Simulation summary

In-Ga-O in the amorphous phase (In:Ga at. ratio 1:5), 12 In atoms, pristine, quenched model 6 by r²SCAN (remark: not checked against measurements; a learned potential made the glass) → standard deviation over atoms of the initial-state In 1s shift 0.19 eV, lowest initial-state In 1s binding-energy shift (relative to their mean) -0.28 eV, highest initial-state In 1s binding-energy shift (relative to their mean) 0.36 eV